Calculated properties

compound; symmetry; system; theory; result
AuCl₃₆Na₁₈V₅; P2/m; -; HSE06; volume per atom 28 Å^3/atom
AsCaCr₄LiMg₄O₂₄Si₅; I4̄c2; neutral V(O); r²SCAN+U; change in total supercell magnetisation on introducing a vacancy 0.00 Bohr magnetons
MoN₄Zr₃; Pm3̄m; -; r²SCAN; "modulus of rigidity 144 GPa; modulus of elasticity 365 GPa"
BaNiO₂; Cmcm; -; r²SCAN+U; "area fraction of the dominant facet family in the Wulff shape 33 %; Wulff shape flatness 1.09; equilibrium crystal shape (ECS) sphericity Ψ 0.88"
ZnBeTe2; I-42d; carriers: holes; PBEsol, with HSE06's band energies; "acoustic-phonon contribution to the hole resistivity, to the nearest 5% 10 %; density of states effective mass m*d of holes from HSE06 bands 0.69 m_0"
C₁₅NSi₁₆; Pm; -; r²SCANh; total magnetic moment per atom 0.0 Bohr magnetons per atom
L12 Co₃Pt; -; -; r²SCAN; "modulus of rigidity 101 GPa; modulus of elasticity 260 GPa"
BBe₂N₄P; Pc; -; r²SCAN; formation energy from the elements -1.2 eV/atom